Calculated properties

fivefold-coordinated site on GaF₃(01-12), top Ga atom (originally bonded to 5 F) carrying 1 NH2 (the surface has 1 F fewer), lateral cell area of 2.01 nm²
functional: r2SCAN+rVV10
Ga Bader charge: 2.10 e
total net charge on the ligands (Bader): -0.41 e
Δz(Ga), outward positive: 0.07 angstrom
shortest Ga-surface bond distance, d_min: 1.84 angstrom
number of surface atoms still bonded to the Ga atom: 4